Computed values

compound  space group  system  method  remark  result
tetragonal Sr₅Ge₃  I4/mcm, No. 140  As(Ge) defect (9-fold site), 1-in-12 replacement  r2SCAN  -  lattice constant a 8.140 Å; lattice constant c 15.79 Å; mean distance from the doped site to its nearest neighbour 2.598 Å; change in volume per atom -0.478 %
rhombohedral Sr₂La₂MgIn₃  R3m, No. 160  -  PET-MAD-S 1.6 (machine-learned potential)  -  transverse speed of sound in a polycrystal 1.891 km/s; elastic Debye temperature 197.5 K
triclinic Pd₅Au₄Ag₂  P1̄, No. 2  Li(Ag) defect, 1-in-6 replacement  r2SCAN  -  substitution energy -1.0 eV
Ti4Cu2O  Fd-3m  Cd substituting for Cu, 1 in 8  PBEsol  -  density of states within about 0.4 eV of the Fermi level 0.893 states/eV per atom; net spin moment of the cell 0.000 μB; largest spin moment on one atom 0.000 μB
InTe  Fm-3m  -  PBEsol  doubtful  density of states within about 0.4 eV of the Fermi level 0.495 states/eV per atom
tetragonal Y₂SnS  I4₁/amd, No. 141  -  HSE06  -  volume 26 Å³ per atom
tolovkite (IrSbS)  P213  P substituting for S, 1 in 8  PBEsol  -  calculated widest gap near the Fermi level 1.009 eV; calculated gap between filled and empty levels 0.000 eV
monoclinic ScCu₄Ga₃O₈  P2/m, No. 10  V(O)⁰ defect (site 2 of 4), simulation box of 32 atoms  B3PW91  -  calculated widest gap near the Fermi level 2.977 eV; calculated gap between filled and empty levels 2.977 eV
rhombohedral CdCoC₂O₆  R3̄, No. 148  -  LDA+U  -  largest spin moment on one atom 2.725 μB
TiRu₃Al₂  -  (010)-oriented slab, approx. thickness: 13 Å, orientation: {110} (parent cubic basis)  PBEsol  -  lattice constant a 3.020 Å; lattice constant b 4.230 Å; mean distance to the nearest neighbour 2.565 Å; height between the outermost atoms 10.51 Å
tetragonal ordered YTa₀.₅Nb₀.₅Si  P4̄m2, No. 115  -  vdW-DF3-opt2  -  density of states within about 0.4 eV of the Fermi level 0.789 states/eV per atom
orthorhombic Pt₂Cu  Pnma, No. 62  (001) facet, film thickness 8.1 Å  r2SCAN  -  calculated band gap 0.0 eV
tetragonal Zr₂TiGe₂  P4/mbm, No. 127  (100) facet, film thickness 10.4 Å  OFR2  -  density of states within about 0.2 eV of the Fermi level 1.106 states/eV per atom
trigonal Pd₃AgCu₂  P3̄m1, No. 164  -  PBEsol  -  lowest optical phonon at the zone centre (negative if imaginary) 51.84 cm⁻¹
cubic Mg₂RuH₆  Fm3̄m, No. 225  (111) facet, film thickness 3.8 Å  SCAN  -  electron affinity 1.6 eV
tetragonal Pd₂Te  I4/mmm, No. 139  (001) facet, film thickness 4.1 Å  rev-vdW-DF2  doubtful  density of states within about 0.2 eV of the Fermi level 0.545 states/eV per atom